DFT results

crystal & space group & theory & wire-grid polarizer extinction ratio at 248 nm [dB] & wire-grid polarizer transmittance at 248 nm [%] \\
\hline
GdCu4Ga & Cmmm & Meep, on r2SCAN & 25.3 & 46 \\
Ta2Os5SiB2 & P4/mbm & Meep, on r2SCAN & 37.2 & 45 \\